First-principles data

With r²SCAN+rVV10//rev-vdW-DF2, we obtain for the Hf(NH)Br3* fragmentation step giving HfBr3* + NH* on a HfN(100) slab with an Hf/N mixed termination (remark: the same calculation in rev-vdW-DF2 missed its lab check; only an estimate, as no saddle converged) a reaction barrier measured from the adsorbed reactant of 2.51 eV.